Within MACE-MPA-0 (machine-learned potential), a neutral Zr-on-Fe antisite in Zr2Fe3Rh [P63/mmc] (36-atom cell, from the pure elements) is found to have an E$_{form}$ of 0.95 eV.

The (010) surface of SrPdNiGa5 [Imm2] (14.2 Å film) was studied in HSE12s, where its WF equals 3.88 eV.

A zirconium-for-yttrium substitution (6-fold site) in RuY$_3$O$_7$ [C222$_1$, orthorhombic] (1 out of 12) was studied in r²SCAN (remark: not the ground state), where its energy of substitution equals -0.14 eV.

MoTa$_2$ZrS$_8$ [Pmm2, orthorhombic] was studied in PBEsol, where its density of states N(E) averaged over approximately E$_F$ ± 0.4 eV equals 0.508 states/eV per atom and its maximum local spin moment equals 0.000 Bohr magnetons.

The (0 1 0) face of AuPd$_2$Ca$_3$ [Cmmm, orthorhombic] (thickness t = 7.4 Å) was studied in r²SCAN+SOC, where its specific surface energy equals 0.82 J/m².

Within HSE06, the (1 0 0) face of RbO$_4$Br [Pnma, orthorhombic] (thickness t = 14.1 Å) is found to have a calculated bandgap energy of 5.73 eV.

CuNaC$_2$ [P4/mmm, tetragonal] was studied in r²SCAN, where its hole effective mass (harmonic mean over directions) equals 1.606 m0.

Within BEEF-vdW, the (1 0 0) face of SnZn$_2$GeAs$_4$ [I$\bar{4}$, tetragonal] (thickness t = 5.7 Å) is found to have an ionization energy of 5.02 eV.

Within HSE06+D3(BJ), a sheet of AuGaTe2 [Ibam] (2 layers) is found to have an electron affinity of 4.33 eV.

Within HSE06, Ga$_9$ZnMn$_2$ [Cm, monoclinic] (closely spaced impurity pair) is found to have a density of states N(E) averaged over approximately E$_F$ ± 0.4 eV of 0.347 states/eV per atom, a degree of spin polarisation around E$_F$ of -32.20 %, a total spin magnetic moment of the cell of 12.4 Bohr magnetons and a maximum local spin moment of 3.372 Bohr magnetons.

The (1 0 0) face of Al$_4$GaAs$_4$Sb [I$\bar{4}$m2, tetragonal] (thickness t = 6.1 Å) was studied in SCAN+rVV10 (remark: doubtful: the gap is so narrow that the bands may be crossed or inverted), where its calculated minimum direct band gap equals 0.593 eV.

TcRb$_2$Cl$_2$Br$_4$ [I4/mmm, tetragonal] was studied in r²SCAN, where its cell volume per atom equals 30.1 Å3/atom.

Ca$_4$GeTe$_3$S$_2$ [P1, triclinic] was studied in r²SCAN, where its hole effective mass (harmonic mean over directions) equals 0.644 m0, its median energy of optical transitions equals 4.771 eV and its enthalpy of mixing ΔH$_{mix}$ from the I4 end members Ca$_4$GeS$_5$ and Ca$_4$GeTe$_5$ equals 54.52 meV atom⁻¹.

Within HSE06, the (010) surface of Ca3Ir2Ge4 [C2/m] (6.4 Å film) (remark: doubtful: it includes the strain energy of another functional's geometry) is found to have a specific surface energy of 1.07 J/m².

The (0 0 1) face of germania [C2/m, monoclinic] (thickness t = 6.0 Å) was studied in AM05, where its ionization energy equals 8.25 eV.

Within r²SCAN+D3(BJ)-ATM, the (10$\bar{1}$0) face of BiLa$_3$Se$_2$ [P$\bar{3}$m1, trigonal] (thickness t = 15.2 Å) is found to have a specific surface energy of 1.12 J/m².

Cu$_4$Pt$_3$Pd [Im$\bar{3}$m, cubic] was studied in PET-OMAD-S (machine-learned potential), where its cell volume per atom equals 13.1 Å3/atom.

Within LDA, a neutral Nb-on-Mg antisite in MgNb2Ir3 [P4/mmm] (24-atom cell) is found to have a density of states N(E) averaged over approximately E$_F$ ± 0.4 eV of 0.706 states/eV per atom.

Within rMS-RPBEl, the (11-20) surface of SrAuAg [P-6m2] (9.4 Å film) (remark: doubtful) is found to have a WF of 3.12 eV.

Within r²SCAN+D3(BJ), a neutral vacancy on the hafnium sublattice (site 3 of 4) in VHf$_4$S$_9$Te [P3m1, trigonal] (45 atoms/cell) (remark: doubtful: the cells may differ in a second way, such as a distortion that only some of them made, so their differences needn't come from the stated change) is found to have a density of states N(E) averaged over approximately E$_F$ ± 0.4 eV of 0.153 states/eV per atom, a degree of spin polarisation around E$_F$ of 60.13 %, a total spin magnetic moment of the cell of 4.051 Bohr magnetons and a maximum local spin moment of 1.552 Bohr magnetons.

Neutral interstitial hafnium in ZrHf$_3$Mg$_3$ [P6$_3$/m, hexagonal] (28-atom simulation cell, with respect to the elemental phases) was studied in r²SCAN, where its E$_{form}$ equals 2.39 eV.

HfSe$_5$ [Cmcm, orthorhombic] was studied in LDA, where its cell volume per atom equals 24.5 Å3/atom.

Within r²SCAN+SOC, the (1 0 1) face of In$_4$AgAu [P4/mmm, tetragonal] (thickness t = 7.6 Å) is found to have a density of states N(E) averaged over approximately E$_F$ ± 0.2 eV of 0.458 states/eV per atom.

Al6Ge5 [R-3c] was studied in SCAN, where its calculated maximum bandgap in the neighbourhood of the Fermi energy equals 0.569 eV and its calculated energy gap between occupied and unoccupied states equals 0.569 eV.